alpha′-Ag3In, at 5 GPa
functional: GGA-PBEsol
calculated bandgap energy: 0.00 eV